Simulation summary

According to DFT-PBEsol, rhombohedral CsRbHCl (R3m, no. 160) (biaxially strained by -0.8% in the (0001) plane) has a lowest optical phonon at the zone centre (negative if imaginary) of 50.66 cm⁻¹.

According to MACE-MPA-0 (machine-learned potential), HfNi4Au (F-43m) has a lowest optical phonon at the zone centre (negative if imaginary) of 103.5 cm⁻¹.

At the DFT (r2SCAN) level, orthorhombic CsLuGaF7 (Amm2, no. 38) shows a lowest optical phonon at the zone centre (negative if imaginary) of -58.00 cm⁻¹, a mean electronic relative permittivity of 2.362 and a long-wavelength refractive index (mean over directions) of 1.537.

According to DFT-PBEsol, orthorhombic Ni6TaSb (Cmmm, no. 65) (with the lattice vectors of Ni6BiSb) has a lowest optical phonon at the zone centre (negative if imaginary) of 83.48 cm⁻¹.

According to HSE06+D3, BiSBr (P21/m) has a lowest optical phonon at the zone centre (negative if imaginary) of 38.56 cm⁻¹.

At the DFT (r2SCAN) level, NaYW2O8 (I-4) (on the lattice of NaBiW2O8) shows a lowest optical phonon at the zone centre (negative if imaginary) of 85.80 cm⁻¹.

According to DFT-PBEsol, rhombohedral Sr2RhGa (R3m, no. 160) has a lowest optical phonon at the zone centre (negative if imaginary) of 71.28 cm⁻¹, a resistivity from phonons at 300 K (in the basal plane) of 22.86 μΩ cm, a resistivity from phonons at 300 K (along c) of 33.33 μΩ cm, an electron-phonon coupling constant λ of 0.308 and an electrons' mean free path at 300 K of 8.159 nm.

According to DFT (r2SCAN), A15 V3Ir (Pm-3n) (+2.25% shear strain between [001] and [110]) has a lowest optical phonon at the zone centre (negative if imaginary) of 136.9 cm⁻¹.

At the PET-MAD-S 1.6+D3(BJ) (machine-learned potential) level, trigonal ZnGa2GeO6 (P-3m1, no. 164) shows a lowest optical phonon at the zone centre (negative if imaginary) of 45.90 cm⁻¹, a mean lattice thermal conductivity at 300 K of 14.28 W/(m K), a lattice thermal conductivity across the c axis at 300 K of 20.50 W/(m K), a lattice thermal conductivity along the c axis at 300 K of 1.845 W/(m K) and a mean lattice thermal conductivity at 300 K with a single isotope of each element of 14.58 W/(m K).

According to hybrid DFT (HSE06), cubic MgZrAuPd (F-43m, no. 216) has a lowest optical phonon at the zone centre (negative if imaginary) of 57.76 cm⁻¹.

According to DFT (r2SCAN), orthorhombic InAl2P2N (Imm2, no. 44) has a lowest optical phonon at the zone centre (negative if imaginary) of 125.9 cm⁻¹, a mean lattice thermal conductivity at 300 K of 29.70 W/(m K) and a mean lattice thermal conductivity at 300 K with a single isotope of each element of 29.78 W/(m K).

At the DFT-PBEsol level, trigonal Pt3Ag2Cu (P-3m1, no. 164) (uniaxially strained by -1% along [11-20]) shows a lowest optical phonon at the zone centre (negative if imaginary) of 33.74 cm⁻¹.

According to hybrid DFT (HSE06), CoGaS (Pmn21) (on the lattice of IrGaS) has a lowest optical phonon at the zone centre (negative if imaginary) of 71.40 cm⁻¹.

At the DFT (r2SCAN) level, brownmillerite Sr2In2O5 (Ima2, no. 46) (uniaxially strained by -0.8% along [100]) shows a lowest optical phonon at the zone centre (negative if imaginary) of 82.14 cm⁻¹, a mean electronic relative permittivity of 3.859 and a long-wavelength refractive index (mean over directions) of 1.964.

According to hybrid DFT (HSE06), hexagonal CrSe (P63/mmc, no. 194) (remark: not the ground state; doubtful: the run may have ended in a false, metastable or unconverged electronic or spin state) has a lowest optical phonon at the zone centre (negative if imaginary) of -393.7 cm⁻¹.

According to DFT-PBEsol, KSbS2 (P-3m1) has a lowest optical phonon at the zone centre (negative if imaginary) of 55.71 cm⁻¹.

According to r²SCAN+D3(BJ), Zr2SnPtSe8 (P3m1) (+2% biaxial strain in the (0001) plane) has a lowest optical phonon at the zone centre (negative if imaginary) of 16.64 cm⁻¹.

At the DFT-PBEsol level, CdZn3S4 (R3m) (at 6 GPa) shows a lowest optical phonon at the zone centre (negative if imaginary) of 32.51 cm⁻¹, a mean electronic relative permittivity of 6.171, a long-wavelength refractive index (mean over directions) of 2.484 and a birefringence (extraordinary less ordinary index) of 0.055.

According to DFT (r2SCAN), tetragonal AuAgIn4 (P4/mmm, no. 123) has a lowest optical phonon at the zone centre (negative if imaginary) of 52.45 cm⁻¹.

According to hybrid DFT (HSE06), Sc3Bi2S (Immm) has a lowest optical phonon at the zone centre (negative if imaginary) of 45.28 cm⁻¹.

At the DFT (r2SCAN) level, Cd3Zn2S4Se (R3m) (-0.5% uniaxial strain along [11-20]) shows a lowest optical phonon at the zone centre (negative if imaginary) of 26.31 cm⁻¹.

According to r²SCAN+D3(BJ), trigonal AlPSnS (P3m1, no. 156) has a lowest optical phonon at the zone centre (negative if imaginary) of 73.66 cm⁻¹.

According to DFT (LDA), tetragonal ZrTiAg (I4mm, no. 107) has a lowest optical phonon at the zone centre (negative if imaginary) of 132.4 cm⁻¹.

According to HISS, Pb2CoZnO2Se2 (P3m1) (remark: not the ground state) has a lowest optical phonon at the zone centre (negative if imaginary) of 31.74 cm⁻¹.

At the DFT (r2SCAN) level, tetragonal HfPd6In (P4/mmm, no. 123) shows a lowest optical phonon at the zone centre (negative if imaginary) of 92.70 cm⁻¹.

At the DFT (r2SCAN) level, tetragonal Mg2ZnN2 (I4/mmm, no. 139) shows a lowest optical phonon at the zone centre (negative if imaginary) of 164.8 cm⁻¹.

According to DFT (r2SCAN), rhombohedral In6WO12 (R-3, no. 148) (uniaxially strained by -2.4% along [0001]) has a lowest optical phonon at the zone centre (negative if imaginary) of 90.65 cm⁻¹, a mean electronic relative permittivity of 4.802, a long-wavelength refractive index (mean over directions) of 2.191 and a birefringence (extraordinary less ordinary index) of -0.067.

At the DFT-PBEsol level, Mo3Ag (P2/m) shows a lowest optical phonon at the zone centre (negative if imaginary) of 53.67 cm⁻¹.

At the DFT (r2SCAN) level, CuBC4N4 (P-43m) (-2.4% biaxial strain in the (111) plane) shows a lowest optical phonon at the zone centre (negative if imaginary) of 68.42 cm⁻¹, a mean electronic relative permittivity of 3.157, a long-wavelength refractive index (mean over directions) of 1.777 and a birefringence (extraordinary less ordinary index) of 0.041.

According to DFT-PBEsol, trigonal Y3As2Bi (P-3m1, no. 164) has a lowest optical phonon at the zone centre (negative if imaginary) of 83.79 cm⁻¹.

According to B3LYP+SOC, high-temperature hexagonal BaAl2O4 has a lowest optical phonon at the zone centre (negative if imaginary) of 45.28 cm⁻¹.

At the DFT-PBEsol level, tetragonal TiZrSb (I4mm, no. 107) shows a lowest optical phonon at the zone centre (negative if imaginary) of 169.7 cm⁻¹, a resistivity from phonons at 300 K (in the basal plane) of 61.91 μΩ cm, a resistivity from phonons at 300 K (along c) of 30.15 μΩ cm, an electron-phonon coupling constant λ of 0.442 and an electrons' mean free path at 300 K of 3.320 nm.